Calculated properties

Crystal; Symmetry; Case; Functional; Remark; Result
4-atom In cluster on the bare InP(110) surface; -; before reaction with the surface; rev-vdW-DF2; "the same calculation in r2SCAN+rVV10 missed its lab check; the heaped form may be barely stable, or a saddle; the flat form isn't level"; total energy difference, heaped or upright configuration minus flat-lying configuration 0.89 eV
interstitial O in amorphous In-Zn oxide (In:Zn = 1:2); -; mean over sites; HSE; "a learned potential made the glass; not checked against measurements; it may sooner change its charge at most sites; a lower hop is often missed"; lowest single-hop barrier (charge 0, the O-O bond passes to another pair of O) 1.48 eV
In-Ga-Zn oxide (amorphous, 4:1:1 metal atomic ratio); -; "O atom (neighbours In at 2.13 Å (which has 5 O), In at 2.16 Å (5 O), In at 2.29 Å (6 O), In at 2.49 Å (6 O); 3.67 Å from the defect) at an O vacancy holding one H (charge +1; as H on metal; the missing O was bonded to 3 In; nearest metals In at 2.1 Å, In at 2.2 Å, In at 2.9 Å, In at 3.7 Å and In at 3.7 Å)"; HSE06 ΔSCF on r2SCAN geometries; "not checked against measurements; a learned potential made the glass; without the cell's charged background, about 0.2 eV higher per unit of positive charge"; O 1s core-level shift (CLS) from the mean O binding energy in the pristine film 0.08 eV
clean W(110); -; band of the antisymmetric W-O stretch of O bonded to Mo and three W (one mode per cell) at the reacting site after the step MoO2Cl* → MoO2* + Cl* (earlier: MoO2Cl2 dissociates at its bond to Cl), slab model with a cell area of 1.1 nm²; GGA-PBEsol; "not checked against measurements; other bonds also changed, which the equation doesn't show; the product may have lower forms"; IIR per cell (E ⊥ surface) 0.1 km/mol
non-crystalline In-Zn oxide of metal composition In:Zn = 1:3; -; "Zn atom (bonded to 4 O; 2.79 Å from the defect) at an O vacancy with one H 3.5 Å away (charge -1; as H on metal; the missing O was bonded to 1 In and 3 Zn; the metals nearest to the vacant site are Zn at 1.5 Å, Zn at 2.0 Å, Zn at 2.1 Å, In at 2.1 Å and In at 3.5 Å)"; LAK on r2SCAN geometries; "such values missed their lab check; a learned potential made the glass; it may ionize in a larger cell; metals trap two of the electrons, and in HSE06 such forms are almost never as stable as charge +1"; ⁶⁷Zn quadrupolar coupling constant C_Q 31.1 MHz
cubic HfN (hafnium(III) nitride); Fm-3m; V_N–I complex; RPBE on rescaled r2SCAN geometries; "not checked against measurements; the lowest interstitial has a host atom off its site, which may take a high barrier to reach; the small cell strains the interstitial, raising its energy; the small cell strains the trapped impurity, raising its energy"; "log10 of the vacancy concentration per host atom required to trap 50% of the I at 100 °C -70.1; log10 of the vacancy concentration per host atom required to trap 50% of the I at 400 °C -38.4; log10 of the vacancy concentration per host atom required to trap 50% of the I at 800 °C -23.7"
In-Ga-Zn oxide (amorphous, 2:1:2 metal atomic ratio); -; "O atom (bonded to 4 In; to 3 In without the defect; 3.16 Å from the defect) at an O vacancy with one H 2.9 Å away (charge -1; as H on metal; the missing O was bonded to 2 Ga and 1 Zn; the metals nearest to the vacant site are In at 2.1 Å, In at 2.1 Å, Zn at 2.2 Å, Zn at 3.3 Å and Ga at 3.4 Å)"; LAK on r2SCAN geometries; "such values missed their lab check; a learned potential made the glass; it may ionize in a larger cell; metals trap two of the electrons, and in HSE06 such forms are almost never as stable as charge +1; includes a lasting rearrangement of the glass"; NQCC C_Q for ¹⁷O 2.80 MHz
GaAlSb2; P-4m2; Te on Sb's site, an ordered alloy, with the pure elements as reservoirs; r2SCAN+rVV10 with HSE06 band edges; not checked against measurements; "formation energy with the Fermi level at midgap -0.10 eV; defect charge state q (EF at midgap) 1 e"
the product complex of the gas-phase abstraction Ru(PhEt)(chd) + F → Ru(cyclo[CH2CHCHCHCHCH])(PhEt) + HF; -; "doublet; PhEt: ethylbenzene, chd: 1,3-cyclohexadiene"; PW6B95-D3(BJ)//ωB97X-D3(BJ); not checked against measurements; ΔH_298 with respect to the isolated reactants -243.4 kJ mol⁻¹
monoclinic ZrO2; P21/c; C on O's site next to Ga on Zr's site, charge 0, spin 1/2, on the O site with 3 Zr at a mean 2.09 Å, about C1 symmetry, nucleus: O with 3 Zr at 2.10 to 2.19 Å, 2.77 Å from the atom with the most spin; HSE; this charge is never the stable one; Np↑ − Np↓ in the atom's PAW sphere 0.026 electrons
the aqueous equilibrium [Sn(OH)4(H2O)2] + C10H16N2O8 ⇌ [Sn(C10H12N2O8)(H2O)2] + 4 H2O; -; ligand, in any protonation state: ethylenediaminetetraacetate; ωB97M-V/SMD//B3LYP-D4 with 12 explicit outer waters; not checked against measurements, and ωB97M-V/SMD's mean absolute error on binding constants is 2.5 log units; "logarithm of the equilibrium constant (log_10 K) at 25 °C 16.1; standard Gibbs energy of reaction (ΔrG°) at 25 °C -91.8 kJ mol⁻¹"
beta-Ga2O3; C2/m; S on O's site next to Zn on Ga's site, charge +1, on the O site with 3 Ga at 1.84 to 1.94 Å and the Ga site with 6 O at 1.94 to 2.07 Å; r²SCAN; -; "QTAIM charge of a single Ga atom 2.9 Å away from the defect centre 1.79 e; QTAIM charge of a single O atom 2.9 Å away from the defect centre -1.16 e; O Bader charge averaged over 2 atoms located 3.1 Å from the center of the defect -1.30 e; QTAIM charge of a single O atom 3.3 Å away from the defect centre -1.30 e; QTAIM charge of a single Ga atom 3.6 Å away from the defect centre 1.90 e; QTAIM charge of a single O atom 3.9 Å away from the defect centre -1.30 e"
adsorbate-free TiN(100); -; ordered monolayer of the carboxylic acid C12H25NO2 (R-COOH → RCOO* + ½ H2, R = 11-aminoundecyl), surface density 3.74 molecules per nm², 1 in each cell; optB88-vdW on rev-vdW-DF2 geometries; not checked against measurements; average reaction energy per adsorbate (uncoated surface and gas as reference, negative = favourable) -3.80 eV
the reaction cyclo[CH(O)CH2CH2CHCHCH2CH2CH]* + O* → cyclo[CCH(O)CH2CH2CHCHCH2CH2]* + OH* on Ir(100); -; -; rev-vdW-DF2; not checked against measurements; ΔE_rxn (species adsorbed separately) -1.01 eV
c-BN; -; copper replacing boron, net magnetization 2 μB (q = 0), 1 μB (q = -1), metastable geometry for q = 0; HISS; such values missed their lab check; "vertical emission energy for recombination of a conduction band electron with the defect in charge state 0 4.15 eV; Franck-Condon photoionization energy for electron release from charge -1 5.00 eV; Eem for hole capture at q = -1 (vertical, if radiative) 1.65 eV; vertical valence-band-to-defect transition energy, initial charge 0 2.50 eV"
the reaction CHCCHCC* → CCCHCC* + H* on Al/Ru-terminated RuAl(110); -; -; optB88-vdW//rev-vdW-DF2; the same calculation in rev-vdW-DF2 missed its lab check; activation energy (Ea) relative to the adsorbed reactant state 0.96 eV
acid dissociation [As(C4H4O6)(OH)] ⇌ [As(C4H3O6)(OH)]⁻ + H⁺ in water; -; ligand, in any protonation state: L-tartrate; r2SCAN-D4/SMD//B3LYP-D4 with no outer waters and a literature proton hydration energy; "the same calculation in ωB97M-V/SMD missed its lab check; the method's mean absolute error on like measurements is 4.0 log units"; pKa (25 °C) 2.1
Si(100)-2×1 fully terminated by H–Si–Si–H dimers; -; reaction Si-H* + Ta(OEt)5 → Si-Ta(OEt)4* + EtOH (ligand exchange on a hydrogen-ended surface), computational cell spanning 1.18 nm^2; transition-state theory on HSE06-D3(BJ)//r2SCAN+rVV10 with a ωB97M-V cluster correction; "not checked against measurements; crowded by its periodic images"; "log_10 k(100 °C) for barrier crossing by the adsorbed reactant (k in s⁻¹) -3.1; log_10 k(200 °C) for barrier crossing by the adsorbed reactant (k in s⁻¹) 0.3; log_10 k(300 °C) for barrier crossing by the adsorbed reactant (k in s⁻¹) 2.5; log_10 k(400 °C) for barrier crossing by the adsorbed reactant (k in s⁻¹) 4.1"
non-crystalline In-Ga oxide of metal composition In:Ga = 1:5; -; "O atom (bonded to 3 Ga; 3.52 Å from the defect) at an O vacancy (charge +2; the missing O was bonded to 2 Ga; nearest metals Ga at 2.7 Å, Ga at 2.7 Å, Ga at 2.9 Å, Ga at 2.9 Å and Ga at 3.4 Å)"; r²SCAN; "such values missed their lab check; a learned potential made the glass; includes a lasting rearrangement of the glass"; "NQCC C_Q for ¹⁷O 4.97 MHz; electric field gradient asymmetry parameter 0.08"
ZrN(100), bare before modification, with each of 1.2 N per nm² replaced by 3 Cl; -; in-plane supercell area: 0.84 nm2; r2SCAN+rVV10; -; "q_Zr from Bader analysis before modification, averaged over surface Zr that will bond to 1 added Cl 1.99 e; mean Bader charge of surface Zr bonded to 1 added Cl, after modification 1.98 e; dbb(Zr–N), mean over intact back bonds, before modification, surface Zr bonded to 1 added Cl 2.264 Å; avg. Zr-N back bond length, modified surface, intact bonds, surface Zr with 1 added Cl 2.268 Å"
monoclinic hafnium dioxide; -; Lu_Hf–Ti_Hf complex, charge 0, spin 1/2, about C1 symmetry, nucleus: O with 3 Hf at 2.04 to 2.18 Å, 2.74 Å from the atom with the most spin; HSE; -; Np↑ − Np↓ in the atom's PAW sphere 0.039 electrons
hexagonal Ru (elemental ruthenium); P63/mmc; Mo_Ru + C_i defect complex, 96-site cell, d_pair = 2.06 Å, 4 host neighbors in common, CN(C–Ru) = 5; r²SCAN; not checked against measurements; binding energy of the complex (positive if association is favoured) 0.206 eV
α-cristobalite SiO2(101) with 4.9 single silanols per nm²; -; "band of the O-H stretch of weakly hydrogen-bonded OH bonded to Si (the lower in wavenumber of 2 such; 2 modes per cell) at the reacting site after the step O-SiMe3* + AlCl3 → O-AlCl2* + SiMe3Cl (earlier: SiMe3(NMe2) binds at O-H and loses NMe2 as HNMe2), 1.6 nm² cell"; r2SCAN+rVV10; "such values missed their lab check in r2SCAN+rVV10; the product may have lower forms; rough for a hydrogen-bonded group"; anharmonic vibrational frequency in the Morse approximation 3484 1/cm
elementary step Ni(CH2CHCH2)2(ads) + H(ads) → Ni(CH2CHCH2)(ads) + CH3CHCH2(ads) on NiSi(010) (Ni/Si termination, axes b < a < c); -; -; r2SCAN+rVV10//rev-vdW-DF2; this method puts whole depositions too far uphill; ΔE_rxn (species adsorbed separately) -1.31 eV
cubic NiSi2 (nickel disilicide); Fm-3m; diffusion of interstitial Sn; optB86b-vdW on r2SCAN geometries; not checked against measurements; "Em (3D) 1.71 eV; highest saddle-point energy along the Sn diffusion path relative to bulk Sn 6.64 eV"
TiN(001)/m-HfO2(010)/TiN(001) stack with 7.5 extra O atoms per nm²; -; "O atom (bonded to 2 Ti at 1.92 to 1.94 Å and 1 Hf at 2.10 Å; bonded to the added Ti; 2.0 Å into the monoclinic HfO2(010) from the electrode's outer plane) at Ti on Hf's site (2.9 Å into the monoclinic HfO2(010) from the electrode's outer plane) in a stack"; LAK ΔSCF on r2SCAN geometries; "atoms' shifts narrowly missed their lab check; one small model of the interface"; O 1s BE shift vs. the same atom without the defect 0.04 eV
interstitial C near the SiO2/4H-SiC interfaces on both polar faces (model 3); -; 4.8 Å into the amorphous SiO2 from interface 1, the Si face, (0001), of 4H-SiC against SiO2, bonded to 1 O + 1 Si at charge +2, bonded to 1 O + 2 Si at charge -2, Fermi level at the VBM of 4H-SiC, against graphite; HSE; "one site in one model; includes a wider rearrangement of the stack; its depth differs with its charge; not checked against measurements"; "formation energy, charge state +1 4.21 eV; formation energy, charge state -1 7.53 eV"
Al(C2H5)2Cp adsorbed on Al-terminated Ni2Al3(10-11); -; -; rev-vdW-DF2; "this method missed its lab check; an adsorbate's ring lies on the surface, and has nearly left its metal; some starts fell apart, so it may be short-lived"; "formation energy (against Al(C2H5)2Cp(g)) -2.05 eV; formation energy with Al(s), CH4(g) and H2(g) as reference states 6.58 eV"
cubic Y2O3; Ia-3; interstitial O, net spin 1 μB at charge -1 and 0 μB at charge -2; DD-r2SCAN; "one charge is never the lowest (negative U); such values missed their lab check"; PL band width W(0 K) for electron capture by the -1 state 0.63 eV
non-crystalline Ga-Zn oxide of metal composition Ga:Zn = 1:2; -; "Ga atom (neighbours O at 1.88, 1.91, 1.91, 1.98 and 2.01 Å; nearest metal Zn at 2.83 Å; 4.62 Å from the defect) at an O vacancy (charge +1; the missing O was bonded to 3 Ga and 1 Zn; nearest metals Ga at 1.7 Å, Ga at 1.9 Å, Ga at 2.3 Å, Zn at 2.4 Å and Ga at 3.1 Å)"; HSE06 on r2SCAN geometries; "not checked against measurements; a learned potential made the glass; this method's Ga and In couplings were 30 to 70% too small in two measured radicals; the isotropic part lacks core polarization; this form is never the stable one in HSE06"; "Fermi contact term of the ⁶⁹Ga nucleus 38.8 MHz; smallest-magnitude principal value of the ⁶⁹Ga hyperfine tensor 35.6 MHz; ⁶⁹Ga hyperfine tensor eigenvalue of second-largest magnitude 36.4 MHz; principal ⁶⁹Ga hyperfine coupling constant of largest magnitude 44.4 MHz"
pre-reactive complex for the protonolysis reaction ZrF4 + H2O2 → Zr(OOH)F3 + HF in the gas phase; -; spin singlet; PBE0-D3(BJ)//ωB97X-D3(BJ); not checked against measurements; ΔH_298 with respect to the isolated reactants -62.1 kJ mol⁻¹
In-Ga-Zn oxide (amorphous, 3:1:2 metal atomic ratio); -; "Ga atom (bonded to 4 O; to 5 O without the defect; 2.70 Å from the defect) at an O vacancy with one H 2.8 Å away (charge -1; as H on metal; the missing O was bonded to 1 In, 1 Ga and 2 Zn; the metals nearest to the vacant site are Ga at 1.5 Å, In at 1.8 Å, Zn at 2.7 Å, Zn at 2.9 Å and Zn at 3.0 Å)"; r²SCAN; "such values missed their lab check; a learned potential made the glass; it may ionize in a larger cell; metals trap two of the electrons, and in HSE06 such forms are almost never as stable as charge +1"; "⁷¹Ga C_Q 20.6 MHz; electric field gradient asymmetry parameter 0.34"